Computed values

When a free-standing (101) film of 6 cation layers cut from tetragonal (P42/nmc) ZrO2 (indexed on a 3.6 × 3.6 × 5.2 Å cell, with 2 H2O taken up on each face, doped with 1 Si for Zr per 45 Å² cell, dopants in the outermost cation layer) is calculated with r2SCAN+rVV10 (remark: this method missed its lab check), the segregation energy from the film's middle (negative if favorable) is -0.677 eV per Si. When the elementary step CHCHCHCHCC* + O* → CCHCHCHCC* + OH* on Rh(100) is calculated with r2SCAN+rVV10//rev-vdW-DF2 (remark: the same calculation in rev-vdW-DF2 missed its lab check), the activation barrier from the separately adsorbed reactants is 0.98 eV.